- PbSi<sub>9</sub> (space group I-4m2): PBE (remark: doubtful: it includes the strain energy of another functional's geometry) ΔH<sub>f</sub> 0.14 eV/atom